Computed values

At the PBEsol level, HgSnN2 in P3m1, #156 shows a unit cell dimension a of 3.529 angstrom, a c lattice constant of 5.985 angstrom, a theoretical density of 8.934 g cm⁻³, an average nearest-neighbor distance of 2.102 angstrom and a shortest interatomic distance d_min of 2.006 angstrom.
At the HSE06 level, Sc2Al3InN6 in C2/m, #12 (remark: doubtful: it includes the strain energy of another functional's geometry) shows a mixing energy relative to Sc5InN6 and Al5InN6 in the C2/m structure of 151.8 meV per atom.